Simulation summary

Task: estimate the LAK result for tetragonal CrB [I41/amd] (at 15 GPa).
Answer: electronic density of states near the Fermi level (within about 0.2 eV) 0.451 states/eV per atom

Task: estimate the PBEsol result for BaCo2Si [Pmmn, #59].
Answer: electronic density of states near the Fermi level (within about 0.2 eV) 1.151 states/eV per atom, spin polarization near EF -66.81 % and highest spin magnetic moment among all atomic sites 0.907 Bohr magnetons

Q: What does PBEsol give for V3Te4 [C2/m, #12] (+1.5% shear strain between [100] and [010])?
A: The electronic density of states near the Fermi level (within about 0.2 eV) is 0.746 states/eV per atom, the spin polarization near EF is 10.69 %, the highest spin magnetic moment among all atomic sites is 1.687 Bohr magnetons, the strain energy is 0.791 meV per atom and the τ is 0.812 GPa.

Task: estimate the LDA result for PtSn4 [Ccce, #68] (+1.5% shear strain between [010] and [001]).
Answer: electronic density of states near the Fermi level (within about 0.2 eV) 0.327 states/eV per atom